crystal	space group	system	functional	remark	ΔHf [eV/atom]
Al1 As1 In3 N3	Pm	-	rev-vdW-DF2	-	-0.17
Ge5Si2C7	R3m	-	PET-OMAD-S (machine-learned potential)	doubtful: it includes the strain energy of another functional's geometry	0.54
Pd2 Pt1 Tl1	P4/mmm	-	RPA@r²SCAN	-	-0.20
LiVPtCd	F-43m	-	r2SCAN	-	-0.24
La4 P1 Sn1 Te2	P2/m	-	LDA	doubtful: it includes the strain energy of another functional's geometry	-1.41
PbHg2ZnTe4	R3m	-	PBEsol	-	-0.16
Au1 Rh2	P-3m1	-	AM05	doubtful: it includes the strain energy of another functional's geometry	0.14
Ni1 Pd1 Pt2 Se8	P-1	-	rVV10	-	-0.30
Mg1 S2 Sc2 Se2	C2	-	r2SCAN	-	-1.70
O3 Se5 W4	Cm	-	r²SCAN+D3(BJ)	-	-1.05
RuCu3Co5	I-4m2	-	r2SCAN	-	0.67
Al1 Ga2 N3	Cm	Cm site ordering, fraction of unlike pairs = 50%	r²SCAN+rVV10	doubtful: it includes the strain energy of another functional's geometry	-1.07
Mo1 S8 Sn2 Zr1	C2/m	-	PET-OMAD-S (machine-learned potential)	-	-0.69
BaSrAgSb	F-43m	-	r2SCAN	-	-0.83
Fe2 Mn3 Nb1	P4/mmm	-	PBEsol	-	0.10
Al6 Ba4 O12 Te1	I-43m	-	MACE-MPA-0 (machine-learned potential)	-	-3.10